| Crystal | Symmetry | System | Theory | Remark | Result |
|---|---|---|---|---|---|
| silicon oxidation by aqueous HOCl in the cluster approximation (Si-Si bond of SiH(SiH3)2-SiH3) | - | 3 additional explicit water molecules, 1 M etchant, single-step oxidation | PBE0-D3(BJ)/SMD//B3LYP-D4 | this method missed its lab check | largest free energy barrier at 25 °C measured from the reactants or any preceding minimum 91.4 kJ mol⁻¹; log10(k_Eyring/s⁻¹) per bond at 25 °C with 1 mol/L etchant -3.2 |
| an O vacancy with added 2 H near the interface of amorphous Al2O3 on β-Ga2O3(-201) | - | 1.1 Å into the β-Ga2O3 from interface 1 | r²SCAN | one site in one model; the passivant doesn't stay bonded at the defect; includes a wider rearrangement of the stack; not checked against measurements | binding energy (positive if bound) relative to 2 separate atoms of interstitial H 4.3 Å into the β-Ga2O3 (Fermi level at the VBM of β-Ga2O3) 0.29 eV; binding energy (positive if bound) relative to 2 separate atoms of interstitial H 4.3 Å into the β-Ga2O3 (Fermi level at mid-gap of β-Ga2O3) 0.15 eV |
| ZnGaInO4 | P2/m | migration of the sulfur interstitial, with its cations ordered, path: the lowest for long-range travel along one line, charge +2 | HSE06 | a rival form or path lies close; not checked against measurements | minimum eigenvalue of ΔP_ij = P_ij(saddle) − ⟨P_ij(ground state)⟩, averaged over orientations, P being the elastic dipole tensor (positive for expansion) -3.5 eV; intermediate principal component of the activation elastic dipole, saddle point minus orientation-averaged ground state (positive if it expands the crystal) 2.0 eV; max. principal value of the migration dipole tensor, transition state minus orientational average of the ground state (> 0 for expansion) 11.0 eV |
| m-HfO2(-111), clean surface | - | reaction Hf(CF3COO)3* + CF3COOH(g) → Hf(CF3COO)4* + H* (on O) at a top Hf atom (originally bonded to 6 O), simulation cell with a 1.31 nm² cross-section parallel to the surface | HSE06-D3(BJ)//r2SCAN+rVV10 | not checked against measurements; a state may be metastable | ΔE of ligand uptake -0.98 eV |
| the gas-phase ion-pair formation e⁻ + SiH2Et → SiH2⁻ + C2H5⁺ + e⁻ | - | - | CCSD(T)//ωB97X-D3(BJ) | not checked against measurements | thermochemical threshold at 0 K 9.59 eV |
| reaction Ti(Cp)* + H* → Ti* + CpH* on Al-terminated γ-TiAl(110) | - | - | rev-vdW-DF2 | this method puts whole depositions too far uphill | energy of reaction with all species adsorbed separately 2.70 eV |
| OH-terminated α-cristobalite SiO2(101), 4.9 single SiOH/nm² | - | reaction O-Hf(MeCp)2(OMe)* + NH3 → O-Hf(MeCp)2(NH2)* + MeOH (co-reactant's ligand exchange; following O-H* + Hf(MeCp)2Me(OMe) → O-Hf(MeCp)2(OMe)* + CH4; the grafted Hf is bonded to one O of the surface), cell cross-section 1.63 nm² parallel to the surface | rev-vdW-DF2//r2SCAN+rVV10 | not checked against measurements | adsorption energy of the reactant before it reacts (negative values mean binding) -0.50 eV; reaction energy from separated reactants to separated products 0.73 eV; E_rxn at the most stable site found (separated products vs. separated reactants) 0.66 eV; reaction energy ΔE, separated reactants → adsorbed products (before desorption) 0.15 eV; ΔE_des of the gaseous product 0.58 eV |
| adsorbed SiH on the Si-terminated (112) surface of tetragonal MoSi2 | - | 1.24 nm² of surface per periodic cell | RPBE//rev-vdW-DF2 | not checked against measurements | ΔE_f per adsorbate at 0.8 nm^-2 vs. SiH4(g) and H2(g), mean -0.02 eV; ΔE_f per adsorbate at 7.3 nm^-2 vs. SiH4(g) and H2(g), mean 0.02 eV; ΔE_f per adsorbate at 9.7 nm^-2 vs. SiH4(g) and H2(g), mean 0.11 eV |
| gaseous [CuH]2 | - | name: copper monohydride dimer | ωB97X-D3(BJ) | - | least positive copper partial atomic charge (Hirshfeld) 0.08 e; most positive copper Hirshfeld atomic charge 0.37 e; least positive hydrogen partial atomic charge (Hirshfeld) -0.27 e; most positive hydrogen Hirshfeld atomic charge -0.18 e |
| gas-phase dissociative electron attachment e⁻ + GeCl3(dmae) → GeCl2(dmae)⁻ (rearranged) + Cl | - | dmae: 2-dimethylaminoethoxo | PBE0-D3(BJ)//ωB97X-D3(BJ) | not checked against measurements | thermochemical threshold at 0 K 0.57 eV |
| titanium–lutetium neutral-atom pair in isolation | - | spin-polarized (unrestricted), lowest state found | scalar-relativistic LDA | unlike r2SCAN's | number of unpaired electrons (n_α − n_β) at r = 1.8 Å 1; number of unpaired electrons (n_α − n_β) at r = 2 Å 1 |
| single Cu adatom at an A-type step on Cu(111) with Co in every other edge site | - | - | PBEsol | the added element's arrangement is assumed | energy change for attachment to the step from the lower terrace, relative to the terrace site -0.776 eV |
| amorphous indium gallium zinc oxide with an atomic ratio of In:Ga:Zn = 1:1:2 | - | Ga atom (with a share of the trapped electrons; neighbours O at 1.90, 1.93 and 2.14 Å; nearest metal Ga at 2.55 Å; 1.46 Å from the defect) at an O vacancy (charge 0; the missing O was bonded to 2 Ga and 1 Zn; nearest metals Ga at 1.5 Å, Ga at 1.8 Å, Ga at 3.2 Å, Zn at 3.3 Å and Zn at 3.4 Å) | r2SCAN ΔSCF | not checked against measurements; a learned potential made the glass; includes a lasting rearrangement of the glass | XPS chemical shift ΔE_b of the Ga 2p level relative to its mean in the defect-free film -0.06 eV |
| Cu2O(100) with 5.6 bridging OH per 100 Å² (model for the native oxide on copper) | - | reaction O-H* + MoCl5 → O-MoCl4* + HCl at a full inhibitor layer of aniline (bound by aniline + OH* → C6H6N* + H2O; 4.2 per nm²), cell footprint 1.43 nm² | rev-vdW-DF2//r2SCAN+rVV10 | not checked against measurements; the adsorbed precursor is ionized, so this holds only at about one per cell | activation barrier from the adsorbed state 2.36 eV |
| bare Ag(111) | - | etch step HBr(g) → Br (on 3 Ag) + H (on 3 Ag) (HBr breaking its H-Br bond), 1.15 nm² cell | r2SCAN+rVV10 | not checked against measurements | activation energy from the adsorbed state 0.16 eV; relative energy of the transition state, with the separated reactants as zero -0.13 eV; E_b,rev 1.15 eV; E_a,overall (largest rise from any state to a later one) 0.16 eV |
| Y-doped tetragonal (P42/nmc) Hf0.5Zr0.5O2 with Y on 12.5% of cation sites and compensating vacancies on 3.12% of O sites | - | on a (001) polar-phase template at 0% epitaxial strain, in its own energetically favored orientation, one Hf14Zr14Y4O62 quasirandom configuration | PBEsol | the same calculation in r2SCAN+rVV10 missed its lab check; the tetragonal cell is distorted, and is tetragonal only on average | average clamped static dielectric constant 30.5; out-of-plane static dielectric constant (constant strain, c axis in plane) 33.2; minimum principal value of the static relative permittivity tensor at fixed strain 25.2; intermediate principal component of the static permittivity tensor (clamped) 32.2; largest principal static dielectric constant at fixed strain 34.3 |
| amorphous indium gallium zinc oxide with an atomic ratio of In:Ga:Zn = 1:3:6 | - | Zn atom (bonded to 4 O; 3.56 Å from the defect) at an O vacancy (charge +2; the missing O was bonded to 2 Ga and 2 Zn; nearest metals Zn at 2.4 Å, Ga at 2.4 Å, Zn at 2.5 Å, Ga at 3.0 Å and Zn at 3.1 Å) | r²SCAN | such values missed their lab check; a learned potential made the glass; the sign means little, as η is near 1 | electric quadrupole interaction constant C_Q(⁶⁷Zn) 20.6 MHz; quadrupole asymmetry parameter η 0.95 |
| decomposition of the SiCl adsorbate to Cl and Si adatoms on ruthenium (0001) | - | - | rev-vdW-DF2 | - | Si-Cl bond length in the transition state (breaking bond) 2.53 angstrom; imaginary frequency of the transition state (magnitude, rigid slab) 101 1/cm; net adsorbate charge at the transition state from Bader analysis 0.10 e; ZPE correction to E_a,fwd -0.02 eV |
| α-Al2O3 | R-3c | complex of an oxygen-site vacancy and a magnesium-for-aluminum substitution (VO–MgAl), charge 0, spin 1/2, about C1 symmetry, nucleus: Al with 5 O at 1.84 to 1.96 Å, with the most spin | DD-PBE0 on HSE06 geometries | - | e²qQ/h of ²⁷Al 5.85 MHz; spin density integrated over the atom's Voronoi cell 0.255 electrons |
| Ir on Nb's site in amorphous Ni60Nb40 | - | mean over sites | r²SCAN | a learned potential made the glass | net Bader charge of Ir -1.13 e; Bader volume of Ir 19.9 Å^3; atomic magnetic moment of Ir 0.0 μB; nearest-neighbour distance from Ir 2.61 angstrom |
| AlCl3 on fluorinated rutile SnO2(110) (4.7 terminal F and 4.7 bridging F per nm²) | - | coverage 0.78 per nm², reacted: split into AlFCl2 (with F from the surface, on F) and Cl (on Sn), 1 Al-Cl bond opened | rev-vdW-DF2//r2SCAN+rVV10 | not checked against measurements; depends on the slab's thickness; counts from the monomer, though the vapour can be largely dimers; other products may be lower | energy change on reactive adsorption of the gas-phase molecule (negative if exothermic) -1.64 eV |
| amorphous indium gallium zinc oxide with an atomic ratio of In:Ga:Zn = 2:1:2 | - | Ga atom (with a share of the trapped electrons; neighbours O at 1.90, 1.91 and 1.92 Å; nearest metal Ga at 2.57 Å; 1.36 Å from the defect) at an O vacancy (charge 0; the missing O was bonded to 2 Ga and 1 Zn; nearest metals Ga at 1.4 Å, Ga at 1.7 Å, Zn at 2.0 Å, Zn at 3.0 Å and In at 3.2 Å) | r²SCAN | a learned potential made the glass | n_s(defect) − n_s(no defect) within the same atom's sphere 0.09 |
| amorphous indium gallium zinc oxide with an atomic ratio of In:Ga:Zn = 1:3:2 | - | O atom (bonded to 1 In, 2 Ga and 1 Zn at 1.86 to 2.20 Å), pristine structure from quench run 2 | LAK on r2SCAN geometries | such values missed their lab check; a learned potential made the glass | ¹⁷O quadrupolar coupling constant C_Q -3.09 MHz |
| free-standing (001) slab of polar orthorhombic (Pca21) ZrO2 with 6 cation layers | - | polar axis c, with 1 × (3 O replaced by 2 N) on each face per 27 Å² cell, faces named by its polarization as cut | one-shot HSE06 on r2SCAN+rVV10 orbitals and geometries | not checked against measurements; the film left that phase as it relaxed, and what it became depends on the search; the k-mesh can miss a band edge | ionization energy (IE) of the surface toward which the polarization points 6.93 eV; IP on the negative side of the polarization 6.40 eV; EA (positive polar face) 3.38 eV; electron affinity of the negative polar surface 2.84 eV; theoretical VBM–CBM gap (counting any surface states) 3.55 eV |